First-principles data

Task: estimate the rev-vdW-DF2 result for the (100) face of tetragonal ordered Rb₀.₈K₀.₂F in I4/m, No. 87 (8.8 Å thick).
Answer: ionisation energy 5.59 eV

Q: What does r2SCAN+D3(BJ) give for a Se dopant on a Cl site (Se(Cl)) (2-fold site) in monoclinic TaOCl₂Br in C2/m, No. 12 (substituted fraction x = 1/12)?
A: The cell length a is 13.13 Å, the b lattice parameter is 3.798 Å, the cell length c is 11.41 Å, the average of the 2 shortest interatomic distances from the doping site is 2.684 Å and the volume change per atom is 0.665 %.

Q: What does DFT (r2SCAN) give for tetragonal Rh-Ag-Zn compound RhAg₃Zn₄ in P4/mmm, No. 123?
A: The enthalpy of formation is -0.16 eV/atom.

Q: What does r2SCAN+rVV10 give for a Co dopant on a Mn site (Co(Mn)) in tetragonal ordered Zr₀.₅Ti₁.₅Mn in P4/mmm, No. 123 (12.5% Co doping)?
A: The near-Fermi-level density of states (DOS, window half-width ≈ 0.4 eV) is 0.938 states/eV per atom.

Q: What does r2SCAN+SOC give for a Pb dopant on a Ru site (Pb(Ru)) in hexagonal Ru₂B₃ (ruthenium boride) in P6₃/mmc, No. 194 (substituted fraction x = 1/16)?
A: The near-Fermi-level density of states (DOS, window half-width ≈ 0.4 eV) is 0.263 states/eV per atom.

Task: estimate the r2SCAN+rVV10 result for a Bi dopant on a Te site (Bi(Te)) (site 2 of 2) in trigonal ordered WSSe₀.₅Te₀.₅ in P3m1, No. 156 (substituted fraction x = 1/6).
Answer: cell length a 3.272 Å, cell length c 26.49 Å, average of the 3 shortest interatomic distances from the doping site 2.888 Å and volume change per atom 0.139 %

Task: estimate the DFT (r2SCAN) result for the (100) face of tetragonal Ta-Nb compound Ta₂Nb in I4/mmm, No. 139 (11.5 Å thick).
Answer: specific surface energy 2.65 J/m²

Task: estimate the MS1 result for the (100) face of orthorhombic LaBiTe (lanthanum bismuth telluride) in Pnma, No. 62 (8.0 Å thick).
Answer: electron work function 4.46 eV

Task: estimate the DFT (r2SCAN) result for Rh substituting for Pd in L12 FePd3 in Pm-3m (1 in 24).
Answer: near-Fermi-level density of states (DOS, window half-width ≈ 0.4 eV) 0.712 states/eV per atom, spin polarization around the Fermi energy -40.42 % and maximum site-projected spin moment 3.564 Bohr magnetons

Task: estimate the DFT-LDA result for cubic CsVCl₆ (cesium vanadium chloride) in F4̄3m, No. 216 (remark: doubtful).
Answer: reciprocal of the direction-averaged inverse hole effective mass 2.959 mₑ

Q: What does BEEF-vdW give for the (001) face of tetragonal Mo₂VO₆ (molybdenum vanadium oxide) in P4₂/mnm, No. 136 (8.3 Å thick) (remark: doubtful: the cell's symmetry or starting geometry may have kept it from a lower structure)?
A: The electron work function is 4.85 eV.

Task: estimate the DFT (r2SCAN) result for tetragonal Ta-Zn-Al compound TaZnAl₂ in P4/mmm, No. 123.
Answer: near-Fermi-level density of states (DOS, window half-width ≈ 0.4 eV) 0.378 states/eV per atom